First-principles data

| formula | symmetry | system | method | remark | density of states N(E) averaged over approximately E<sub>F</sub> ± 0.4 eV [states/eV per atom] |
|---|---|---|---|---|---|
| MgLa3In12 | P4/mmm | neutral In vacancy (site 4 of 5), 32-atom cell | HSE | - | 0.393 |
| tetragonal ZnPd<sub>14</sub>Sc | P4/mmm, tetragonal | Au substitutional on Pd (Au<sub>Pd</sub>) (site 2 of 5), 7.14% Au | WC | - | 1.004 |
| monoclinic Sn<sub>6</sub>Ge<sub>9</sub>Si | Cm, monoclinic | neutral vacant Sn site (Va<sub>Sn</sub>) (site 1 of 6), 32-atom cell | GGA-PBEsol | doubtful: it relaxed to a cell whose proportions differ from the given one's by over 8% | 0.226 |
| orthorhombic InZnCa | Pnma, orthorhombic | neutral In-on-Zn antisite (In<sub>Zn</sub>), 24-atom cell | r²SCAN | - | 0.364 |